1. Mo(110) (clean surface), reaction MoCp2H2 → C10H11Mo* + H* (by C-H scission; MoCp2H2 = bis(cyclopentadienyl)dihydridomolybdenum) at a full inhibitor layer of (dimethylamino)trimethylsilane (bound by SiMe3(NMe2) → SiC5H14N* + ½ H2; 2.0 per nm²), 10 Pa gas pressure, 1.54 nm² cell: transition-state theory on r²SCAN+rVV10 (remark: not checked against measurements; from a constrained structure, not a true saddle; the inhibitors move aside, over an unknown barrier; the top may be a constrained point on the way into the layer; with estimated vibrations) Arrhenius parameter Ea for the rate constant from the adsorbed state at 250 °C 0.59 eV, log10 of the pre-exponential factor for the reaction from the adsorbed state in s⁻¹ at 250 °C 12.1, log10 of the forward rate constant from the adsorbed state (s⁻¹) at 250 °C 6.3, log10 of the reverse rate constant in s⁻¹ at 250 °C -11.1, log10 of the probability of reaction per gas-surface collision at 250 °C -5.6
2. clean TiN(100), reaction RuO4 → RuO3* + O* at a full inhibitor layer of 1,2,4-triazole (bound by triazole → C2H2N3* + ½ H2; 5.6 per nm²), 10 Pa gas pressure, 1.78 nm² cell: transition-state theory on r²SCAN+rVV10 (remark: not checked against measurements; from a constrained structure, not a true saddle; the top may be a constrained point on the way into the layer; with estimated vibrations) Arrhenius parameter Ea for the rate constant from the adsorbed state at 250 °C 1.06 eV, log10 of the pre-exponential factor for the reaction from the adsorbed state in s⁻¹ at 250 °C 12.0, log10 of the forward rate constant from the adsorbed state (s⁻¹) at 250 °C 1.8, log10 of the reverse rate constant in s⁻¹ at 250 °C -11.3, log10 of the probability of reaction per gas-surface collision at 250 °C -9.6
3. amorphous SiO2 with 4.1 OH per nm², reaction O-H* + HfI4 → O-HfI3* + HI at a full inhibitor layer of trimethoxy(propyl)silane (bound by Si(nPr)(OMe)3 + H* → SiC5H13O2* + CH4O; 2.8 per nm²), 1.45 nm² cell, gas at 10 Pa: transition-state theory on HSE06-D3(BJ)//r²SCAN+rVV10 (remark: not checked against measurements; one patch of a glass that a learned potential made; the slab has a lower form; with estimated vibrations) Arrhenius parameter Ea for the rate constant from the adsorbed state at 250 °C 1.61 eV, log10 of the forward rate constant from the adsorbed state (s⁻¹) at 250 °C -2.5, log10 of the reverse rate constant in s⁻¹ at 250 °C 12.5, log10 of the probability of reaction per gas-surface collision at 250 °C -14.8
4. a-Si3N4 surface bearing 4.3 NH2 groups and 4.3 NH groups per nm², reaction [C5H7O2]* + Ru(C6H6)(chd) → [C5H7O2]Ru(C6H6)* + chd (Ru(C6H6)(chd) = (benzene)(1,3-cyclohexadiene)ruthenium) at a full inhibitor layer of acetylacetone (enol) (bound by Hacac + NH2* → C5H7O2* + NH3; 3.4 per nm²), less one molecule per cell,, 10 Pa gas pressure, 1.16 nm² cell: transition-state theory on optB88-vdW//r²SCAN+rVV10 (remark: not checked against measurements; from a constrained structure, not a true saddle; its edge-sharing tetrahedra may be unusually reactive; one patch of a glass that a learned potential made; the slab has a lower form; the true top may be higher; with estimated vibrations) Arrhenius parameter Ea for the rate constant from the adsorbed state at 250 °C 2.47 eV, log10 of the forward rate constant from the adsorbed state (s⁻¹) at 250 °C -10.6, log10 of the probability of reaction per gas-surface collision at 250 °C -21.2
5. H-terminated Si(110) (one H per top-layer Si atom), reaction Si-H* + PH2(tBu) → Si-PH(tBu)* + H2 (PH2(tBu) = (tert-butyl)phosphine), 10 Pa gas pressure, 1.25 nm² cell: transition-state theory on r²SCAN+rVV10 (remark: this method missed its lab check on sticking probabilities; with estimated vibrations) Arrhenius parameter Ea for the rate constant from the adsorbed state at 250 °C 1.84 eV, log10 of the pre-exponential factor for the reaction from the adsorbed state in s⁻¹ at 250 °C 12.0, log10 of the forward rate constant from the adsorbed state (s⁻¹) at 250 °C -5.7, log10 of the reverse rate constant in s⁻¹ at 250 °C -4.6, log10 of the probability of reaction per gas-surface collision at 250 °C -19.8
6. Cu(111) (clean surface), reaction [C2H3O2]* + AlMe3 → Me* + [C2H3O2]AlMe2* (AlMe3 = trimethylaluminium) at a full inhibitor layer of acetic acid (bound by AcOH → C2H3O2* + ½ H2; 6.7 per nm²), 10 Pa gas pressure, 1.48 nm² cell: transition-state theory on rev-vdW-DF2//r²SCAN+rVV10 (remark: not checked against measurements; from a constrained structure, not a true saddle; the top may be a constrained point on the way into the layer; with estimated vibrations) Arrhenius parameter Ea for the rate constant from the adsorbed state at 250 °C 0.44 eV, log10 of the forward rate constant from the adsorbed state (s⁻¹) at 250 °C 7.4, log10 of the reverse rate constant in s⁻¹ at 250 °C -1.8, log10 of the one-way (forward) rate per site in s⁻¹ at 250 °C, with no reverse reaction -2.0
7. a-Al2O3 (7.2 OH/nm²), reaction [C4H9O3P]H* + Mo(NtBu)2(NMe2)2 → [C4H9O3P]Mo(NtBu)2(NMe2)* + HNMe2 (Mo(NtBu)2(NMe2)2 = bis(tert-butylimido)bis(dimethylamido)molybdenum) at a full inhibitor layer of butylphosphonic acid (bound by BuPO3H2 + OH* → PC4H10O3* + H2O; 5.4 per nm²), 10 Pa gas pressure, 1.11 nm² cell: transition-state theory on ωB97M-V//r²SCAN+rVV10 (remark: not checked against measurements; crowded by its periodic images; one patch of a glass that a learned potential made; the reference layer relaxed to a lower form; the slab has a lower form; with estimated vibrations) Arrhenius parameter Ea for the rate constant from the adsorbed state at 250 °C 1.09 eV, log10 of the forward rate constant from the adsorbed state (s⁻¹) at 250 °C 2.0
8. Ru(0001) (clean surface), reaction Hf(NEtMe)4 → C12H31HfN4* + H* (by C-H scission; Hf(NEtMe)4 = tetrakis(ethylmethylamido)hafnium) at a full inhibitor layer of butanethiol (bound by BuSH → C4H9S* + ½ H2; 5.7 per nm²), less one molecule per cell,, 10 Pa gas pressure, 1.57 nm² cell: transition-state theory on r²SCAN+rVV10 (remark: not checked against measurements; with estimated vibrations) Arrhenius parameter Ea for the rate constant from the adsorbed state at 250 °C 1.62 eV, log10 of the pre-exponential factor for the reaction from the adsorbed state in s⁻¹ at 250 °C 9.7, log10 of the forward rate constant from the adsorbed state (s⁻¹) at 250 °C -5.9, log10 of the reverse rate constant in s⁻¹ at 250 °C 7.6, log10 of the probability of reaction per gas-surface collision at 250 °C -20.3
9. W(110) (clean surface), reaction HfCl4 → HfCl3* + Cl* at a full inhibitor layer of thiophene (bound by thiophene → C4H4S*; 2.7 per nm²), less one molecule per cell,, 10 Pa gas pressure, 1.48 nm² cell: transition-state theory on r²SCAN+rVV10 (remark: not checked against measurements; an unconfirmed saddle; with estimated vibrations) Arrhenius parameter Ea for the rate constant from the adsorbed state at 250 °C 0.78 eV, log10 of the pre-exponential factor for the reaction from the adsorbed state in s⁻¹ at 250 °C 13.1, log10 of the forward rate constant from the adsorbed state (s⁻¹) at 250 °C 5.6, log10 of the reverse rate constant in s⁻¹ at 250 °C 10.2, log10 of the one-way (forward) rate per site in s⁻¹ at 250 °C, with no reverse reaction 4.1
10. amorphous HfO2 with 6.7 OH per nm², reaction O-H* + HfCl4 → O-HfCl3* + HCl at a full inhibitor layer of butylphosphonic acid (bound by BuPO3H2 + OH* → PC4H10O3* + H2O; 3.3 per nm²), less one molecule per cell,, 1.19 nm² cell, gas at 10 Pa: transition-state theory on HSE06-D3(BJ)//r²SCAN+rVV10 (remark: not checked against measurements; an unconfirmed saddle; one patch of a glass that a learned potential made; with estimated vibrations) Arrhenius parameter Ea for the rate constant from the adsorbed state at 250 °C 0.18 eV, log10 of the forward rate constant from the adsorbed state (s⁻¹) at 250 °C 11.4, log10 of the probability of reaction per gas-surface collision at 250 °C 0.0
11. Cu2O(100) with bridging OH at an areal density of 5.6/nm², standing in for copper's native oxide, reaction CoCp(CO)2 → C7H4CoO2* + H* (by C-H scission; CoCp(CO)2 = dicarbonyl(cyclopentadienyl)cobalt), 10 Pa gas pressure, 1.43 nm² cell: transition-state theory on rev-vdW-DF2//r²SCAN+rVV10 (remark: this method missed its lab check on sticking probabilities; with estimated vibrations) Arrhenius parameter Ea for the rate constant from the adsorbed state at 250 °C 1.22 eV, log10 of the forward rate constant from the adsorbed state (s⁻¹) at 250 °C 0.7, log10 of the reverse rate constant in s⁻¹ at 250 °C -0.3, log10 of the one-way (forward) rate per site in s⁻¹ at 250 °C, with no reverse reaction -7.0
12. Co(0001) (clean surface), reaction MoCl5 → MoCl4* + Cl* at a full inhibitor layer of acetylacetone (enol) (bound by Hacac → C5H7O2* + ½ H2; 2.7 per nm²), 10 Pa gas pressure, 1.47 nm² cell: transition-state theory on r²SCAN+rVV10 (remark: not checked against measurements; each molecule is taken to wait as the bound ion; from a constrained structure, not a true saddle; the adsorbed precursor is ionized, so this holds only at about one per cell; the top may be a constrained point on the way into the layer; with estimated vibrations) Arrhenius parameter Ea for the rate constant from the adsorbed state at 400 °C 0.66 eV, log10 of the pre-exponential factor for the reaction from the adsorbed state in s⁻¹ at 400 °C 12.1, log10 of the forward rate constant from the adsorbed state (s⁻¹) at 400 °C 7.2, log10 of the one-way (forward) rate per site in s⁻¹ at 400 °C, with no reverse reaction 4.1
13. amorphous TiO2 with 4.1 OH per nm², reaction [C5H13O2Si]* + Ru(tmm)(CO)3 → [C5H13O2Si]Ru(tmm)(CO)2* + CO (Ru(tmm)(CO)3 = tricarbonyl(trimethylenemethane)ruthenium) at a full inhibitor layer of trimethoxy(propyl)silane (bound by Si(nPr)(OMe)3 + H* → SiC5H13O2* + CH4O; 2.0 per nm²), 1.46 nm² cell, gas at 10 Pa: transition-state theory on HSE06-D3(BJ)//r²SCAN+rVV10 (remark: not checked against measurements; an unconfirmed saddle; one patch of a glass that a learned potential made; with estimated vibrations) Arrhenius parameter Ea for the rate constant from the adsorbed state at 250 °C 1.73 eV, log10 of the forward rate constant from the adsorbed state (s⁻¹) at 250 °C -3.9, log10 of the reverse rate constant in s⁻¹ at 250 °C 9.2, log10 of the probability of reaction per gas-surface collision at 250 °C -15.9